Simulation summary

Within DFT-PBEsol, a $\mathrm{Si_{Al}}$ center (site 1 of 2) in AlScYN$_3$ (P3m1) (1/8 substitution) is found to have a calculated E$_{LUMO}$ − E$_{HOMO}$ of 0.000 eV.

Within DFT-r2SCAN, Sc6Se2TeS3 (C2) is found to have an average nearest-neighbor distance around S (CN = 6) of 2.625 angstrom and an average nearest-neighbor distance around Te (CN = 6) of 2.910 angstrom.

Within DFT-r2SCAN, In$_6$Cu$_3$Co(11$\bar{2}$0) surface (P3m1) (4.5 Å thin film) is found to have a WF of 4.28 eV.

Within DFT-PBEsol, AuMgBa(10$\bar{1}$0) surface (P$\bar{6}$2m) (21.0 Å thin film) is found to have a DOS near E$_F$ (about ±0.2 eV) of 0.742 states/eV per atom.

Within BEEF-vdW, KErTe2 (R-3m) (remark: doubtful) is found to have a DOS near E$_F$ (about ±0.2 eV) of 1.800 states/eV per atom.

Within BLYP, a $\mathrm{Rh_{Pd}}$ center in L12 Pd$_3$Fe (1/24 substitution) (remark: doubtful) is found to have a M$_{tot}$ per cell of 33.5 μB.

Within DFT-PBEsol, NiPt$_5$(10$\bar{1}$0) surface (P$\bar{6}$2m) (4.1 Å thin film) is found to have a nearest-neighbor distance averaged over all atoms of 2.563 angstrom, an extent of the slab's atomic coordinates along the surface normal of 2.565 angstrom and a minimum interatomic distance of 2.517 angstrom.

Within DFT (LDA), a $\mathrm{Bi_{Nb}}$ center in ReNbS$_4$ (P$\bar{1}$) (1/6 substitution) is found to have a DOS near E$_F$ (about ±0.4 eV) of 0.352 states/eV per atom.

Within DFT-r2SCAN, a $\mathrm{v_{Si}}^{0}$ center (site 1 of 7) in Si$_{13}$C (Imm2) (28 atoms per supercell) is found to have a mean outward relaxation of the nearest neighbours around the defect of 0.035 angstrom and a maximum atomic displacement in the host lattice of 0.386 angstrom.

Sn substituting for Cu in Pt2CuAl (P4/mmm) (1 in 8) was studied in PET-OMAD-S (machine-learned potential), where its substitution energy equals 0.50 eV.

A $\mathrm{Pb_{Bi}}$ center (3-fold site) in Bi$_4$As$_3$ (R$\bar{3}$m) (1/16 substitution) was studied in BEEF-vdW, where its DOS near E$_F$ (about ±0.4 eV) equals 0.509 states/eV per atom.

Within DFT-HSE06, HgMgS$_2$(010) surface (Cm) (4.1 Å thin film) is found to have a calculated electronic band gap of 3.14 eV.

TaFr$_2$Cl$_6$(111) surface (Fm$\bar{3}$m) (6.0 Å thin film) was studied in DFT-PBEsol, where its surface energy σ equals 0.07 J/m2.

Cu substituting for Mg in BaMgF4 (Cmcm) (1 in 4) was studied in DFT-r2SCAN, where its M$_{tot}$ per cell equals 1 μB and its largest single-site spin moment (m$_{max}$) equals 0.789 μB.

A $\mathrm{v_{Hf}}^{0}$ center (site 2 of 4) in TaHf$_4$Se$_5$Te$_5$ (P3m1) (45 atoms per supercell) was studied in DFT-r2SCAN (remark: doubtful: the cell's symmetry or starting geometry may have kept it from a lower structure), where its DOS near E$_F$ (about ±0.4 eV) equals 0.264 states/eV per atom.

Within DFT-PBEsol, Ni$_3$PdGeSi (P3m1) is found to have a DOS near E$_F$ (about ±0.4 eV) of 0.509 states/eV per atom.

Within rSCAN, corundum-type gallium oxide(0001) surface (9.0 Å thin film) is found to have a calculated electronic band gap of 3.47 eV. As measured, bulk Ga2O3 (α, corundum, R-3c) has a band gap of 5.1 eV.

Cu$_2$SiS$_2$Se(010) surface (Imm2) (5.5 Å thin film) was studied in DFT-HSE06, where its ionization potential equals 5.46 eV.

Within N12, Ti$_8$Si(100) surface (I4/mmm) (12.9 Å thin film) is found to have a calculated electronic band gap of 0.00 eV.

Sb substituting for Si in Mg2Si (Pnma) (1 in 16) was studied in DFT-HSE06, where its substitution energy equals -0.88 eV.

Within r2SCAN-L, Ag substituting for Mn in MnCo2Sn (Fm-3m) (25% Ag) is found to have a DOS near E$_F$ (about ±0.4 eV) of 0.598 states/eV per atom, a spin polarization near the Fermi level of -2.55 %, a M$_{tot}$ per cell of 16.92 μB and a largest single-site spin moment (m$_{max}$) of 3.292 μB.

A $\mathrm{v_{Ca}}^{0}$ center in Pd$_2$Sc$_2$Ca (P4/mbm) (30 atoms per supercell) was studied in DFT-r2SCAN, where its DOS near E$_F$ (about ±0.4 eV) equals 0.771 states/eV per atom.

Within DFT-PBEsol, Ru$_4$GeSi$_3$(110) surface (P4/mmm) (4.1 Å thin film) is found to have a DOS near E$_F$ (about ±0.2 eV) of 0.866 states/eV per atom.

A neutral Al-on-Ga antisite (site 1 of 4) in In2Ga4AlAs7 (R3m) (56-atom cell, from the pure elements) was studied in MACE-MPA-0 (machine-learned potential), where its defect formation energy equals -0.27 eV.